Simulation summary

With r2SCAN with HSE06 band edges, we obtain for V_{Li} in antifluorite lithium oxide (remark: further charges may be stable) a transition level ε(0/-) measured from the VBM of 1.60 eV and a transition level ε(0/-) measured down from the CBM of 5.05 eV.
Calculations on V_{Se}× in Mo₁₅Se₁₉ (P6₃/m, No. 176) (site 4e at 0 0 0.16, Se-rich) with r2SCAN meta-GGA yield an unrelaxed E_form of 2.71 eV and a change in total magnetization of 0.0 μB.
Calculations on the (110) surface of beta-barium hexafluorozirconate (terminated by 2 F, with F beneath) with r2SCAN meta-GGA yield a change in distance of the outermost F atoms from the slab midplane on relaxation of 0.00 angstrom.
With HSE06 hybrid DFT, we obtain for the (111̄) surface of SrCa₃IrO₆ (C2, No. 5) (Ca₂O-terminated, with O beneath, from the bulk band edges) an electron affinity of 2.43 eV.
Calculations on Ge_{P} in HgP₂ (Pna2₁, No. 33) (site 4a at 0.12 0.44 0.35) with r2SCAN with HSE06 band edges yield a transition level ε(0/-) measured from the VBM of 0.20 eV and a transition level ε(0/-) measured down from the CBM of 1.72 eV.
With r2SCAN meta-GGA, we obtain for a dilute Ga solute in Co2FeSi (Fm-3m) (remark: it replaces Si; with a chemical potential of -1.23 eV for the replaced atom) a solution energy E_sol (elemental solute reference) of -0.86 eV.
With r2SCAN+rVV10 with HSE06 band edges, we obtain for Cl_{Se} in 2H-tungsten diselenide (P6₃/mmc, No. 194) (in the growth that favours it most) a defect formation energy of the +1 charge state for EF at the valence band edge of 0.50 eV and a defect formation energy of the 0 charge state for EF at the valence band edge of 1.71 eV.
With r2SCAN meta-GGA, we obtain for the (010) surface of M'-YTaO4 (P2/c) (ending in 2 O over Y) a half the trace of the surface stress tensor (tensile positive) of 1.4 N/m.
With HSE06 hybrid DFT, we obtain for V_{Ba} in fresnoite (Ba₂TiSi₂O₈) (remark: further charges may be stable) a transition level ε(0/2-) measured from the VBM of 1.55 eV and a transition level ε(0/2-) measured down from the CBM of 4.30 eV.
With r2SCAN+rVV10, we obtain for a randomly mixed alloy of Ge₀.₉₃₈Pb₀.₀₆₂Se (Pnma, No. 62) a mean separation between nearest-neighbor germanium and selenium atoms of 2.56 angstrom and a mean separation between nearest-neighbor lead and selenium atoms of 2.86 angstrom.
With r2SCAN+rVV10 with HSE06 band edges, we obtain for P_{S} in gallium(II) sulfide (P6̄m2, No. 187) (site 2i at 2/3 1/3 0.15) a FWHM at room temperature of the luminescence from electron capture by a centre of charge 0 of 0.33 eV.
Calculations on the (112̄0) surface of La₃FeSiS₇ (P6₃, No. 173) (terminated by a half layer of Fe₂Si₂S₂, with 2 S beneath) with r2SCAN meta-GGA yield a half the trace of the surface stress tensor (tensile positive) of 0.3 N/m.
With r2SCAN+rVV10, we obtain for the (101̄7) surface of ordered BaSe₀.₅S₀.₅ (R3̄m, No. 166) (terminated by a half layer of S, with Ba beneath, from the bulk band edges) an electron affinity of 2.43 eV.
Calculations on the (010) surface of Sr₂LaPtO₆ (P2₁/c, No. 14) (O-terminated, with O and Sr beneath) with r2SCAN meta-GGA yield a site-projected magnetic moment of the outermost Pt atoms of 0.50 μB.
Calculations on interstitial H in 2H-WS2 (P63/mmc) with r2SCAN+rVV10 with HSE06 band edges yield a transition level ε(+/0) measured from the VBM of 0.98 eV, a transition level ε(+/0) measured down from the CBM of 0.60 eV, a transition level ε(0/-) measured from the VBM of 1.18 eV and a transition level ε(0/-) measured down from the CBM of 0.40 eV.
Calculations on the (103) surface of Ag3InAl2Se6 (I-4) (ending in 3 Se over In2Al, from the bulk band edges) with r2SCAN+rVV10 yield a valence band maximum below the vacuum level of 5.93 eV.